Computed values

Q: What does r2SCAN+rVV10 give for Cs2LiCoCl6 [P-3m1]?
A: The enthalpy of formation is -1.81 eV atom⁻¹.

Q: What does DFT-r2SCAN give for ZrIrP [Pnma]?
A: The density ρ is 11.32 g cm⁻³, the energy of cohesion is 6.66 eV atom⁻¹ and the DOS at EF is 0.13 per eV per atom.

Q: What does DFT-HSE06 give for HfTi2N3Cl3 [Aea2]?
A: The calculated band-gap energy is 1.87 eV.

Task: estimate the r2SCAN+D4 result for AsS3 [C2].
Answer: mean atomic volume 26.4 Å³/atom

Q: What does r2SCAN+rVV10 give for Tl2PoSe4 [Pmc21]?
A: The enthalpy of formation is -0.24 eV atom⁻¹.

Q: What does DFT-r2SCAN give for V₄BeSiSb₂ [I4/mcm, tetragonal] (spin-unpolarized)?
A: The enthalpy of formation is -0.13 eV atom⁻¹.

Q: What does r2SCAN+U+rVV10 give for cesium manganese titanium bromide (CsMnTiBr₆) [P3m1, trigonal]?
A: The enthalpy of formation is -1.51 eV atom⁻¹.

Task: estimate the DFT-HSE06 result for thallium mercury fluoride (TlHgF₃) [R3m, rhombohedral].
Answer: calculated smallest direct gap 4.56 eV

Q: What does DFT-r2SCAN give for zirconium manganese silicide (ZrMnSi) [Pnma, orthorhombic]?
A: The mean atomic volume is 16.2 Å³/atom.

Task: estimate the GW (G0W0 from r2SCAN) result for thallium tin iridium sulfide (TlSn₂IrS₆) [C2/m, monoclinic] (start: r²SCAN).
Answer: calculated band-gap energy 1.90 eV

Q: What does r2SCAN+rVV10 give for Tl₃AsS₃ [R3c, rhombohedral]?
A: The enthalpy of formation is -0.37 eV atom⁻¹.

Q: What does an independent-particle absorption spectrum (PBE, shifted to HSE06's gap) give for thulium silver telluride (TmAgTe₂) [P3m1, trigonal] (gap: HSE06, wavelength: 589, thickness: 500) (remark: 4f levels left out)?
A: The calculated absorption onset relative to the band gap is 0.87 eV, the spread in the absorption edge across light polarizations is 0.08 eV, the absorption coefficient at 589 nm is 0.00 per μm, the photovoltaic efficiency limit for an absorber thickness of 500 nm is 6.5 %, the index of refraction at 589 nm is 3.43 and the optical birefringence at 589 nm is 0.090.

Q: What does DFT-r2SCAN give for LaZnGa intermetallic [Pnma, orthorhombic]?
A: The mean atomic volume is 22.5 Å³/atom.

Q: What does DFT-r2SCAN give for manganese(III) oxide hydroxide (MnO(OH)) [Cm, monoclinic]?
A: The calculated smallest direct gap is 1.49 eV.

Task: estimate the r2SCAN+U+rVV10 result for Rb2NaMnCl6 [I4/mmm].
Answer: density ρ 2.96 g cm⁻³ and formation energy with respect to competing phases 14 meV/atom

Task: estimate the r2SCAN+rVV10 result for K₄MnO₃I₂ [C2/m, monoclinic].
Answer: enthalpy of formation -1.81 eV atom⁻¹